When one impact of a neutral 50 eV Ar atom on H-saturated Si(111) (one H per top Si) after 5.2 nm⁻² of exchange, Cl replacing H (incident at 0° to the surface normal, trajectory 1.16 Å from Cl (height 2.0 Å above the top) and 1.16 Å from Si (depth 0.1 Å below the top), 0 K slab, snapshot at peak projectile force) is calculated with RPBE on r2SCAN geometries (remark: not checked against measurements; one trajectory, not a mean), the potential energy V (zero for the slab at rest with the projectile far away) is 13.54 eV.
When one impact of a neutral 35 eV Ar atom on Cl/Si₀.₅Ge₀.₅(100)-(2×1) at a coverage of 1 Cl per dimer atom (incident along the surface normal, impact point 0.1 Å from the centre of the widest gap among the topmost atoms, path 1.85 Å from Ge at 1.2 Å below the top and 0.23 Å from Ge at 2.5 Å below the top, substrate at 0 K, snapshot at maximum force on the projectile) is calculated with r2SCAN (remark: not checked against measurements; one trajectory, not a mean), the potential energy V (zero for the slab at rest with the projectile far away) is 24.25 eV.
We ran r2SCAN+rVV10 on r2SCAN geometries on one impact of a neutral 25 eV Ar atom on α-cristobalite SiO2(101) with 4.9 single silanols per nm² (incident along the normal, on a line that passes 0.60 Å from H 0.1 Å above the top and 1.31 Å from O 0.3 Å below the top, slab at 0 K, at the moment of the greatest force on the projectile) (remark: not checked against measurements; one trajectory, not a mean) and found that its potential energy V (zero for the slab at rest with the projectile far away) is 5.12 eV.